Computed values

Calculations on the point defect Cl_S in tetragonal CuLi2AsS4 [#121] (1 out of 20) with LDA+U yield a total spin moment per cell of 1 Bohr magnetons and a largest single-site spin moment (m_max) of 0.215 Bohr magnetons. Calculations on the neutral point defect H_i in monoclinic yttrium manganese nickel oxide Y2MnNiO6 [#12] (supercell of 40 atoms) with r²SCAN yield a total spin moment per cell of 21 Bohr magnetons and a largest single-site spin moment (m_max) of 2.751 Bohr magnetons. Calculations on a neutral P vacancy (site 6 of 7) in Ga8P7As [P3m1] (48-atom cell) with r²SCAN yield a total spin moment per cell of 1 Bohr magnetons and a largest single-site spin moment (m_max) of 0.125 Bohr magnetons. Calculations on the point defect Cd_In in tetragonal barium gold indium oxide Ba2AuInO4 [#123] (1 out of 4) with mBEEF (remark: doubtful: the moment doesn't fit the electron count, so bands are partly filled on this k-mesh) yield a total spin moment per cell of 0.781 Bohr magnetons and a largest single-site spin moment (m_max) of 0.070 Bohr magnetons. With r²SCAN, we obtain for Ca substituting for La in La2Sn2O7 [Fd-3m] (1 in 8) (remark: doubtful: the moment doesn't fit the electron count, so bands are partly filled on this k-mesh) a total spin moment per cell of 0.691 Bohr magnetons and a largest single-site spin moment (m_max) of 0.087 Bohr magnetons. Calculations on Ga substituting for Cu in a sheet of Cu2CrSe4 (1 in 8) with HISS yield a total spin moment per cell of 2 Bohr magnetons and a largest single-site spin moment (m_max) of 2.562 Bohr magnetons. Calculations on P substituting for O (next to 1 Cd and 3 Zn) in CdZn4O5 [I-4] (1 in 15) with r2SCAN+D4 yield a total spin moment per cell of 1 Bohr magnetons and a largest single-site spin moment (m_max) of 0.344 Bohr magnetons. With TM, we obtain for P substituting for O (6-fold site) in CsNaTiO3 [Cmcm] (1 in 18) a total spin moment per cell of 1 Bohr magnetons and a largest single-site spin moment (m_max) of 0.343 Bohr magnetons. Calculations on the point defect F_O (3-fold site) in rhombohedral MgSrS2O8 [#148] (1 out of 24) with BEEF-vdW yield a total spin moment per cell of 1 Bohr magnetons and a largest single-site spin moment (m_max) of 0.275 Bohr magnetons. With MS0, we obtain for a neutral Co-on-Sc antisite in ScNbCo2Sb2 [Pmn21] (24-atom cell) a total spin moment per cell of 4 Bohr magnetons and a largest single-site spin moment (m_max) of 2.340 Bohr magnetons. Calculations on Sc substituting for Ca in Li2CaMgCl6 [R3] (1 in 4) with GGA-PBEsol yield a total spin moment per cell of 1 Bohr magnetons and a largest single-site spin moment (m_max) of 0.669 Bohr magnetons. With LDA+U, we obtain for the point defect Mo_Ge in CaIrO3-type magnesium metagermanate (1 out of 6) a total spin moment per cell of 2.001 Bohr magnetons. With r2SCAN+rVV10, we obtain for the point defect Ta_La in rhombohedral perovskite lanthanum gallium oxide (1 out of 8) a total spin moment per cell of 2 Bohr magnetons. With GGA-PBEsol, we obtain for the point defect Ba_Ac in rhombohedral rubidium sodium actinium iodide RbNa2AcI6 [#146] (1 out of 4) a total spin moment per cell of 1 Bohr magnetons and a largest single-site spin moment (m_max) of 0.167 Bohr magnetons. Calculations on the point defect Bi_Se in chalcopyrite CuBSe2 (with 5% bismuth) with DFT-LDA (remark: doubtful) yield a total spin moment per cell of 0.002 Bohr magnetons and a largest single-site spin moment (m_max) of 0.001 Bohr magnetons. Calculations on the point defect Mn_Fe in rhombohedral magnesium iron tantalum oxide Mg2FeTaO6 [#146] (1 out of 4) with r²SCAN (remark: not the ground state) yield a total spin moment per cell of 19 Bohr magnetons and a largest single-site spin moment (m_max) of 3.994 Bohr magnetons.